{"compound": "HoAu₂In", "space_group": "Fm3̄m, no. 225", "method": "r2SCAN", "⟨q_Bader⟩(Ho) [e]": 1.70, "⟨q_Bader⟩(Au) [e]": -1.07, "⟨q_Bader⟩(In) [e]": 0.44}
{"compound": "C12H22O4", "space_group": "P-1", "method": "r²SCAN+rVV10", "⟨q_Bader⟩(C) [e]": 0.33, "⟨q_Bader⟩(H) [e]": 0.02, "⟨q_Bader⟩(O) [e]": -1.12}